| compound | symmetry | case | method | remark | result |
|---|---|---|---|---|---|
| ordered BeSe₀.₅S₀.₅ | Pmn2₁, orthorhombic | wavelength: 248, thickness: 2000, diameter: 50, bias: 3, gap: HSE06, bands: semilocal | a photodiode's simulation (drift-diffusion, with HSE06's gap and AMSET on r2SCAN's bands) | - | photodiode bandwidth 16.95 GHz; quantum efficiency at 248 nm 72 %; bandwidth-efficiency product 12.16 GHz; saturation current density 1529.0 A/cm² |
| monoclinic CuO | C2/c, monoclinic | - | HSE | without spin-orbit coupling | assured density-of-states mass of the holes in HSE06 1.49 mₑ |